According to r2SCAN+rVV10, BiSbS3 (space group Pnma) has a stiffness matrix element C11 of 39.6 GPa, a stiffness matrix element C12 of 21.0 GPa, a stiffness matrix element C13 of 16.8 GPa, a stiffness matrix element C22 of 94.0 GPa, a stiffness matrix element C23 of 28.4 GPa and a stiffness matrix element C33 of 69.8 GPa. According to r2SCAN + spin-orbit coupling, orthorhombic Sr4V2O4(Se2O5)(SeO3)4 (space group Fdd2) has a magnitude of the valence-band spin splitting of 0.00 meV and a spin splitting Δ_CB of 8 meV. At the DFT (r2SCAN) level, orthorhombic YNiC2 (space group Amm2) shows a dip position in the reflection spectrum of 440 nm and a reflectance at the local minimum of the reflection spectrum of 32 %. According to r2SCAN+rVV10, monoclinic RbCdInP2 (space group C2/m) has an energy separation between the two highest valence bands of 0.08 eV. At the DFT (r2SCAN) level, monoclinic PdIn3Sn (space group C2/m) shows a Drude plasma frequency of 5.63 eV, a root-mean-square Fermi velocity of 8.69 ×10⁵ m/s, a ρλ of 14.2 ×10⁻¹⁶ Ω m², a lowest free-carrier plasma energy of 5.13 eV, a maximum plasma energy ħω_p of 6.46 eV and a ρ_0λ along the best axis of 11.5 ×10⁻¹⁶ Ω m². At the r2SCAN+rVV10 level, triclinic Na2TlNbBr8 (space group P-1) shows an electric field gradient V_zz at Na of 0.73 ×10²¹ V/m², a η of the EFG at Na of 0.55, a modulus of the sodium nuclear quadrupole coupling e²Qq/h of 1.83 MHz, a maximum sodium nuclear quadrupole resonance (NQR) frequency of 0.962 MHz, an electric field gradient V_zz at Tl of -20.3 ×10²¹ V/m² and a η of the EFG at Tl of 0.48. According to DFT (r2SCAN), Mg2AgIn (space group P4/mmm) has a CIELAB lightness L* of 93, an a* value of -3, a CIELAB yellow-blue coordinate b* of 2 and a colour coordinate C* (CIELAB) of 4. According to DFT (r2SCAN), orthorhombic CaTi2SnO6 (space group Amm2) has an energy above the convex hull of 39 meV atom⁻¹, an atomisation energy per atom of 6.14 eV per atom, a calculated density of 4.54 g/cc and a ΔH_f (incl. SOC) of -2.966 eV per atom. According to DFT (r2SCAN), orthorhombic CsMg3ZnP3 (space group Pmm2) has an electric field gradient V_zz at Cs of -2.44 ×10²¹ V/m², a η of the EFG at Cs of 0.67, a modulus of the cesium nuclear quadrupole coupling e²Qq/h of 0.203 MHz, a maximum cesium nuclear quadrupole resonance (NQR) frequency of 0.041 MHz, an electric field gradient V_zz at Zn of -8.72 ×10²¹ V/m² and a η of the EFG at Zn of 0.20. According to DFT (r2SCAN), orthorhombic TaRu3 (space group Pnma) has an intensity reflection coefficient at 450 nm of 65 %, an intensity reflection coefficient at 550 nm of 65 %, an intensity reflection coefficient at 633 nm of 65 % and an intensity reflection coefficient at 650 nm of 65 %. According to DFT (r2SCAN), cubic Fr2RbCuF6 (space group Fm-3m) has a net magnetic moment μ of 0.00 μB/atom. At the DFT (r2SCAN) level, tetragonal Y3Ag (space group P4/mmm) shows a modulus of rigidity of 30.4 GPa, a Young's modulus (Y) of 75.8 GPa, a ν of 0.24, a calculated density of 5.36 g/cc, a bulk modulus under hydrostatic loading of 49.4 GPa and a universal anisotropic index of 0.19.